Simulation summary

With DFT (r2SCAN), we obtain for GaN in the flat-layer P6_3/mmc-type hexagonal structure (planarity imposed), with Mg on 16.7% and Zr on 16.7% of cation sites (film constrained in plane to the (0001) net of the wurtzite phase, equibiaxial strain 0%, alloy modeled by one Ga<sub>32</sub>Mg<sub>8</sub>Zr<sub>8</sub>N<sub>48</sub> SQS) (remark: not checked against measurements) an energy above the wurtzite film of 335.4 meV per formula unit.
Calculations on AlN in the flat-layer P6_3/mmc-type hexagonal structure (planarity imposed), with Ca on 16.7% and Si on 16.7% of cation sites (film constrained in plane to the (0001) net of the wurtzite phase, equibiaxial strain 0%, alloy modeled by one Al<sub>32</sub>Ca<sub>8</sub>Si<sub>8</sub>N<sub>48</sub> SQS) with DFT (PBEsol) (remark: not checked against measurements) yield an energy above the wurtzite film of 438.7 meV per formula unit.